## Cu4PdTa (#216), vanadium-on-tantalum substitution, 1/4 substitution
r2SCAN meta-GGA results
spin polarisation near the Fermi level: 7.39 %
net μ_spin per cell: 2.335 μB
largest on-site spin moment: 2.293 μB

## ZrNiGe (P4/nmm)
r2SCAN meta-GGA results
mean atomic volume: 15.8 Å³ per atom

## Pt4SbSrZn (#2)
r2SCAN meta-GGA results
average DOS within approximately ±0.4 eV of the Fermi level: 0.297 states/eV per atom

## Br6NaTa (#12), two-dimensional structure, N = 2 layers
HISS+SOC results
E_vac − E_VBM: 8.11 eV